* As2Cu3O8 (P-1): DFT-PBEsol (remark: not the ground state) net magnetic moment μ 0.19 μB per atom
* Co4MgSc (F-43m): r2SCAN+rVV10 net magnetic moment μ 0.94 μB per atom